Compound  System  Functional  Remark  Energy change on moving the solute from a substitutional site in bulk Ir to the segregation site [eV]
fcc Ir Σ3(111)[1-10] symmetrical tilt grain boundary with Ru solute  solute in place of a boundary-plane Ir atom, 1 per 0.77 nm²  r²SCAN  this method missed its lab check  -0.04